[DFT (r2SCAN)] TlPuTeO6 (C2/m): net spin moment = 0.0 μ_B/atom
[DFT (r2SCAN)] Zr2Pt2In (P42/mnm): L* = 78, redness (a*) = -1, yellowness (b*) = 1, C* value in CIELAB color space = 1
[DFT (r2SCAN)] KCd2Zn2P3 (R-3m): energy spacing of the two uppermost valence bands = 0.00 eV
[DFT (r2SCAN)] Mg2CuAu4 (I4/mmm): ε2^inter(3 eV) = 6.1, ε2^inter(5 eV) = 4.3
[r²SCAN+rVV10] C16H24MgN2O8 (P-1): principal component of the electric field gradient at the nitrogen site = -8.54 ×10²¹ V/m², N-site field-gradient asymmetry parameter = 0.29, magnitude of the N quadrupole coupling constant = 4.22 MHz, maximum nitrogen nuclear quadrupole resonance (NQR) frequency = 3.47 MHz, principal component of the electric field gradient at the magnesium site = -0.86 ×10²¹ V/m², Mg-site field-gradient asymmetry parameter = 0.47
[DFT (r2SCAN)] BaMgAu2Al2 (P-3m1): L* = 76, redness (a*) = 4, yellowness (b*) = -2, C* value in CIELAB color space = 4
[DFT (r2SCAN)] FeRuP (P4/nmm), 99Ru Mössbauer spectrum: δ(Ru) relative to metallic Ru = -0.67 mm/s, Mössbauer quadrupole coupling of ruthenium = -0.12 mm/s, principal component of the electric field gradient at the ruthenium site = -1.57 ×10²¹ V/m², Ru-site field-gradient asymmetry parameter = 0.00
[DFT (r2SCAN)] SrCaPdSi3 (Fmmm): worst-axis ρ0λ = 53.5 ×10⁻¹⁶ Ω m²
[r²SCAN+rVV10] Ca4PbBiF (Cmcm): energy above the ground-state hull = 33 meV atom⁻¹, cohesive energy Ec = 3.78 eV atom⁻¹, crystallographic density Dx = 5.16 g/cc, energy of formation including the spin-orbit interaction = -1.575 eV atom⁻¹
[DFT (r2SCAN)] Hf6Pd7Ga16 (Fm-3m): real part of the relative permittivity at 633 nm = 4.1, ε″(633 nm) = 27
[DFT (r2SCAN)] Sc6Sn2N (Fm-3m) (remark: metallic, and in good metals electrons carry most of the heat): carrier thermal conductivity at 300 K according to the Wiedemann–Franz law = 11 W/m·K, ratio of bulk modulus to shear modulus = 1.98, speed of longitudinal sound waves = 5.51 km/s, shear wave velocity = 3.03 km/s, average acoustic velocity = 3.37 km/s, Debye temperature = 369 K, κL,min = 0.87 W/m·K
[r²SCAN+rVV10] Ca2ZnO2Br2 (I4/mmm): conduction-band density-of-states effective mass = 0.90 m_e, conduction-band effective DOS at 300 K = 2.1e+19 per cm³, spacing of the two lowest CBs = 0.62 eV, mh* = 0.72 m_e, hole DOS mass mdh = 1.8 m_e, Nv at 300 K = 6.2e+19 per cm³